Calculated properties

LiGe [I4_1/amd], silicon on the germanium site (Si_Ge) (site 1 of 2), 8.33% Si
functional: GGA-PBEsol
density of states within about 0.4 eV of the Fermi level: 0.212 states/eV per atom

LiAu2 [P-3m1], under +1.2% of biaxial strain in the (0001) plane ({111} on the underlying cubic axes)
functional: r2SCAN+SOC
remark: doubtful
density of states within about 0.4 eV of the Fermi level: 0.224 states/eV per atom

ordered Zr0.25Ti0.75Si2 [Amm2], germanium on the silicon site (Ge_Si) (next to 4 Si and 4 Ti), 1 in 24
functional: r²SCAN
density of states within about 0.4 eV of the Fermi level: 0.269 states/eV per atom

Pd (palladium) [Fm-3m]
functional: PW91
remark: doubtful
density of states within about 0.4 eV of the Fermi level: 1.661 states/eV per atom

ThPt2 [Fd-3m], neutral Th-on-Pt antisite, 24-atom cell
functional: r²SCAN
density of states within about 0.4 eV of the Fermi level: 0.778 states/eV per atom

NbW3S4Se4 [P3m1], neutral tungsten vacancy (V_W) (site 2 of 3), 36-atom cell
functional: GFN1-xTB (tight binding)
density of states within about 0.4 eV of the Fermi level: 0.464 states/eV per atom

Ba3HfNb2O9 [P4/mmm], neutral Ba vacancy (site 2 of 2), 30-atom cell
functional: r²SCAN
remark: doubtful: the average over energy may be far from the value at the Fermi level itself, and can even change the other way
density of states within about 0.4 eV of the Fermi level: 0.172 states/eV per atom

LiTi2S4 [Fd-3m]
functional: r²SCAN
remark: doubtful
density of states within about 0.4 eV of the Fermi level: 0.428 states/eV per atom
spin polarisation near the Fermi level: 58.12 %
largest spin moment on one atom: 0.343 μB

YCo4B [P6/mmm], calcium on the yttrium site (Ca_Y) (20-fold site), 1 in 6
functional: GGA-PBEsol
density of states within about 0.4 eV of the Fermi level: 1.135 states/eV per atom
spin polarisation near the Fermi level: -52.92 %
net spin moment of the cell: 21.1 μB
largest spin moment on one atom: 1.605 μB

TiMoSe4 [P-6m2]
functional: PBE+D3(BJ)
density of states within about 0.4 eV of the Fermi level: 0.283 states/eV per atom

HfZr2N3 [P-3m1]
functional: GGA-PBEsol
density of states within about 0.4 eV of the Fermi level: 0.303 states/eV per atom

Cd3Se2Te [P-3m1]
functional: GGA-PBE
density of states within about 0.4 eV of the Fermi level: 0.237 states/eV per atom

VN (vanadium mononitride) [P6_3/mmc]
functional: GGA-PBE
density of states within about 0.4 eV of the Fermi level: 0.406 states/eV per atom

Nb2AlN3 [C2/m], oxygen on the nitrogen site (O_N) (next to 3 Al and 3 Nb), 1 in 18
functional: GGA-PBE
density of states within about 0.4 eV of the Fermi level: 0.316 states/eV per atom

delta3-molybdenum mononitride
functional: DFT-LDA
density of states within about 0.4 eV of the Fermi level: 0.402 states/eV per atom

Heusler TiRu2Al, lithium on the ruthenium site (Li_Ru), 1 in 16
functional: r²SCAN
remark: doubtful
density of states within about 0.4 eV of the Fermi level: 0.599 states/eV per atom

TaNbMoP3 [P3m1], under +1% of biaxial strain in the (0001) plane
functional: PW91
density of states within about 0.4 eV of the Fermi level: 0.361 states/eV per atom

AgAl6 [C2/m], lead on the aluminum site (Pb_Al) (next to 2 Ag and 10 Al), 16.7% Pb
functional: DFT-LDA
density of states within about 0.4 eV of the Fermi level: 0.396 states/eV per atom

CoCrS2Br2, two-dimensional crystal
functional: GGA-PBEsol
density of states within about 0.4 eV of the Fermi level: 0.301 states/eV per atom
spin polarisation near the Fermi level: 12.89 %
largest spin moment on one atom: 2.508 μB

WHf3Se8 [Pmm2], sulfur on the selenium site (S_Se) (site 2 of 4), 1 in 16
functional: r2SCAN+D3(BJ)
density of states within about 0.4 eV of the Fermi level: 0.325 states/eV per atom

Sn3CGe2 [P3m1], neutral antisite germanium on the carbon sublattice (Ge_C), 24-atom cell
functional: GGA-PBEsol
density of states within about 0.4 eV of the Fermi level: 0.147 states/eV per atom

ordered Zr0.5Ti0.5Si [Pmn2_1]
functional: r²SCAN
density of states within about 0.4 eV of the Fermi level: 0.339 states/eV per atom

LiPdGaCl6 [P-31c], Si substituting for Ga, 1 in 4
functional: vdW-DF
density of states within about 0.4 eV of the Fermi level: 0.489 states/eV per atom

NbMoSe4 [P-6m2], neutral antisite molybdenum on the niobium sublattice (Mo_Nb), 24-atom cell
functional: r2SCAN+rVV10
density of states within about 0.4 eV of the Fermi level: 0.332 states/eV per atom